Formula	Space group	System	Functional	Remark	Result
w-BN	P63mc	Cu substituting for B, 1 in 24	PBEsol+SOC	-	net μ_spin per cell 1.999 μ_B; maximum atom-resolved spin moment 0.703 μ_B; maximum absolute m_orb over all atomic sites 0.080 μ_B
Cu3In	I4/mmm	-	PBEsol	-	electronic density of states near the Fermi level (within about 0.4 eV) 0.279 states/eV per atom
H6 Ir1 K2 Na1	Fm-3m	Ti-for-Ir substitution, 1 of 4 replaced	r²SCAN+SOC	-	net μ_spin per cell 1 μ_B; maximum atom-resolved spin moment 0.821 μ_B; maximum absolute m_orb over all atomic sites 0.276 μ_B
ordered Ga0.75Al0.25P	P3m1	neutral vacant Ga site (site 6 of 6), 48-atom supercell, referenced to the pure elements	PBEsol	doubtful	defect formation energy 4.4 eV
Cu1 Pd2	I4/mmm	Fe-for-Cu substitution, 1 of 9 replaced	PBEsol	doubtful	substitutional energy -0.2 eV
α-Ta2C	P-3m1	-	PBEsol	-	electronic density of states near the Fermi level (within about 0.4 eV) 0.271 states/eV per atom
ZrAuIn	P63/mmc	(11-20) surface, 7.2 Å film	PBEsol	-	electronic density of states near the Fermi level (within about 0.2 eV) 1.007 states/eV per atom
Au2 Cu2 Sb1 Sn1	I4mm	-	PBEsol	without LO-TO splitting	ω_max(Γ) 184 cm⁻¹
O6 Sr3 Ti2	I4/mmm	-	PBEsol	-	second-order elastic constant C33 170.3 GPa; second-order elastic constant C44 59.20 GPa; Poisson's ratio (Hill) 0.272
Au2Cu2Sn3Bi	P3m1	(11-20) surface, 10.7 Å film	BEEF-vdW	-	calculated E_gap 0.0 eV
As2 Hf1 Mn4	P42/mnm	-	PBEsol	-	ΔHf -0.4 eV atom⁻¹
Cd1 Pb1 S3 Sn1	P3m1	neutral antisite S on the Pb sublattice, 24-atom supercell, referenced to the pure elements	PBEsol	-	defect formation energy 1.7 eV
MgI2	P3m1	sheet, 4 layers	GAM	-	electron effective mass m* 0.41 m_e
Zr4Au4AlGa3	P-43m	-	PBEsol	-	B0 130 GPa
Fe1 Ga5 Ru4	P4/mmm	(110)-oriented surface, 4.2 Å thick	r2SCAN	doubtful	surface energy 1.6 J/m²
As3 Ga4 In1 P2	I-4m2	-	PET-OMat-S (machine-learned potential)	-	lowest zone-center optical phonon frequency (negative if imaginary) 54.70 cm⁻¹
Ge2 Ni2 Pd1 Rh1	P4mm	-	r2SCAN	-	a-axis length 3.559 Å; c-axis length 6.237 Å
P1 Sc1 Se1	P4/nmm	As-for-P substitution, 12.5% As doping	HISS	-	calculated largest energy gap near the Fermi level 0.592 eV; calculated energy separation between the highest filled and lowest empty states 0.592 eV
Au3 Pt1 Sc4	Pmmm	neutral vacant Pt site, 32-site supercell	PBEsol	-	electronic density of states near the Fermi level (within about 0.4 eV) 0.803 states/eV per atom
Mo6 Ta1 V1	P4/mmm	neutral antisite vanadium on the Mo sublattice (site 2 of 3), 32-site supercell	optB88-vdW	-	electronic density of states near the Fermi level (within about 0.4 eV) 0.580 states/eV per atom
WCo4NiSi9	R3m	neutral Si vacancy (site 5 of 9), 45-atom cell	PBEsol	-	electronic density of states near the Fermi level (within about 0.4 eV) 0.322 states/eV per atom
AlPS4	C2/m	neutral S vacancy (3-fold site), 48-atom cell, from the pure elements	r²SCAN+rVV10	-	defect formation energy 1.5 eV
Nb3WRh4Ni8	I4/mmm	-	HSE06	-	calculated E_gap 0.0 eV
KFeMo2O8	P-3m1	(10-10) surface, 9.8 Å film	PBEsol	-	surface energy 1.6 J/m²
Al2AsSb	P3m1	(11-20) surface, 10.4 Å film	HSE12	doubtful: it includes the strain energy of another functional's geometry	surface energy 0.6 J/m²
Ni1 P1 Ti2	P21/m	-	r2SCAN	-	ΔHf -1.0 eV atom⁻¹
La2PtGa	P21/m	(010) surface, 13.0 Å film	SG4	-	electronic density of states near the Fermi level (within about 0.2 eV) 1.067 states/eV per atom
Cu1 S8 Sc5	F-43m	neutral vacant Sc site (6-fold site), 28-site supercell	PBEsol	-	calculated largest energy gap near the Fermi level 1.154 eV; calculated energy separation between the highest filled and lowest empty states 0.000 eV
Se8 V1 Zr3	R-3m	free-standing 2D crystal, 2L	r²SCAN+D3(BJ)	-	total magnetic moment per atom 0.1 μB/atom
ordered Hg0.5Zn0.5S	Cm	(010)-oriented surface, 7.9 Å thick	GAM	doubtful: it includes the strain energy of another functional's geometry	surface energy 0.3 J/m²
Cu8 O7	I-4m2	-	r2SCAN	-	a-axis length 5.759 Å; c-axis length 10.12 Å
Ca5 Mn1 P4	Cm	(010)-oriented surface, 8.1 Å thick	HSE06	not the ground state	total magnetic moment per atom 0.4 μB/atom